trigonal K4(SO4)Te (space group P3m1, no. 156) by r2SCAN+rVV10 -> density 2.92 g/cm^3, decomposition energy ΔE_d (compound minus competing phases) 33 meV per atom, cohesion energy 3.86 eV/atom
cubic KPbNbTcO6 (space group F-43m, no. 216) by hybrid DFT (HSE06) -> net spin moment 0.0 μB/atom
Y5CAs3 (space group P63/mcm) by DFT (r2SCAN) -> net spin moment 0.0 μB/atom
β-Cu2HgI4 (space group I-42m, no. 121) by DFT-PBE -> density 5.67 g/cm^3, decomposition energy ΔE_d (compound minus competing phases) -7 meV per atom, cohesion energy 2.01 eV/atom [experimental value: density 6.116 g/cm³ (tetragonal (red))]
triclinic CsNaBi3F11 (space group P1, no. 1) by DFT-PBE -> density 5.36 g/cm^3, decomposition energy ΔE_d (compound minus competing phases) 48 meV per atom, cohesion energy 3.87 eV/atom
Na2(BF4)F (space group P2/c) by DFT (r2SCAN) -> density 2.24 g/cm^3, cohesion energy 4.58 eV/atom
cubic Cr3RhN (space group Pm-3m, no. 221), ISPIN = 1 by DFT (r2SCAN) -> atomic volume 11 Å^3/atom
Li3Mo6N8 (space group R-3m) by DFT-PBEsol -> net spin moment 0.0 μB/atom